Calculated properties

Q: What does EAM (force field) give for AgAl (P-6m2) (ε_biax = +2.4% in the (0001) plane) (remark: doubtful: it relaxed to a cell whose proportions differ from the given one's by over 8%)?
A: The elastic strain energy is 10.65 meV/atom and the mean in-plane stress σ∥ (positive = tensile) is 3.813 GPa.

Q: What does DFT (PBE) give for Ca2ScVO6 (I4/m) (ε_biax = -1% in the (001) plane)?
A: The elastic strain energy is 2.078 meV/atom and the mean in-plane stress σ∥ (positive = tensile) is -2.731 GPa.

Task: estimate the DFT (PBEsol) result for In5P2As3 (Imm2) (+1.5% biaxial strain in the (010) plane).
Answer: elastic strain energy 3.809 meV/atom and mean in-plane stress σ∥ (positive = tensile) 1.684 GPa

Task: estimate the PET-OMat-S (machine-learned potential) result for Co2CuAl2 (R-3m) (ε_biax = -2.4% in the (0001) plane).
Answer: elastic strain energy 12.43 meV/atom and mean in-plane stress σ∥ (positive = tensile) -6.776 GPa

Task: estimate the PET-OMAD-S (machine-learned potential) result for Ta2O5 (Cmmm) (+3% biaxial strain in the (001) plane, other dimensions held).
Answer: elastic strain energy 40.36 meV/atom and mean in-plane stress σ∥ (positive = tensile) 14.53 GPa

Task: estimate the PET-MAD-S 1.6 (machine-learned potential) result for chalcopyrite silver aluminium selenide (I-42d) (ε_biax = +3% in the (110) plane).
Answer: elastic strain energy 11.85 meV/atom and mean in-plane stress σ∥ (positive = tensile) 2.522 GPa

Task: estimate the PET-OMat-S (machine-learned potential) result for cubic double perovskite Ba2CaMoO6 (ε_biax = +3% in the (001) plane).
Answer: elastic strain energy 17.94 meV/atom and mean in-plane stress σ∥ (positive = tensile) 5.881 GPa

Q: What does GFN1-xTB (tight binding) give for Bi3SbSe3Te3 (Cm) (ε_biax = +1% in the (001) plane)?
A: The elastic strain energy is 0.893 meV/atom and the mean in-plane stress σ∥ (positive = tensile) is 0.504 GPa.

Task: estimate the PBE+D3 result for Au2BrI (Amm2) (biaxially strained by +2% in the (010) plane, cell otherwise fixed) (remark: doubtful: it includes the strain energy of another functional's geometry).
Answer: elastic strain energy 6.533 meV/atom

Q: What does PET-OMat-S (machine-learned potential) give for CdZn3O4 (Cm) (ε_biax = +2.4% in the (001) plane)?
A: The elastic strain energy is 6.962 meV/atom and the mean in-plane stress σ∥ (positive = tensile) is 3.361 GPa.

Q: What does MACE-MPA-0 (machine-learned potential) give for Na2H4NiSe2O10 (P-1) (ε_biax = +2% in the (100) plane)?
A: The elastic strain energy is 2.180 meV/atom and the mean in-plane stress σ∥ (positive = tensile) is 1.490 GPa.

Q: What does MACE-MPA-0 (machine-learned potential) give for Co3Au3Sn2 (Amm2) (ε_[100] = -1%, uniaxial)?
A: The elastic strain energy is 0.188 meV/atom and the uniaxial stress (+ tensile, − compressive) is -0.370 GPa.